GeLa6Se5 [C2/m] by r2SCAN+rVV10 (remark: metallic, and in good metals electrons carry most of the heat) => B/G 1.86, speed of sound (longitudinal) 4.43 km/s, transverse speed of sound 2.48 km/s, Debye velocity 2.76 km/s, Debye temperature T_D 269 K, minimum lattice thermal conductivity 0.56 W/(m·K)
NSnSr3 [Pm-3m] by r2SCAN+rVV10 (remark: metallic, and in good metals electrons carry most of the heat) => B/G 1.58, speed of sound (longitudinal) 4.33 km/s, transverse speed of sound 2.54 km/s, Debye velocity 2.81 km/s, Debye temperature T_D 275 K, minimum lattice thermal conductivity 0.56 W/(m·K)
BCsSe3 [P2_1/c] by r2SCAN+rVV10 => B/G 2.06, speed of sound (longitudinal) 2.57 km/s, transverse speed of sound 1.40 km/s, Debye velocity 1.56 km/s, Debye temperature T_D 152 K, minimum lattice thermal conductivity 0.32 W/(m·K)
AgAsHgS3 [Cc] by r²SCAN => B/G 2.34, speed of sound (longitudinal) 3.13 km/s, transverse speed of sound 1.63 km/s, Debye velocity 1.83 km/s, Debye temperature T_D 192 K, minimum lattice thermal conductivity 0.44 W/(m·K)